1. Hf2TaV3C4 (P-3m1): DFT (r2SCAN) volume 12.6 Å³/atom
2. Nb3Ir2 (P4/mmm): DFT (r2SCAN) volume 16.4 Å³/atom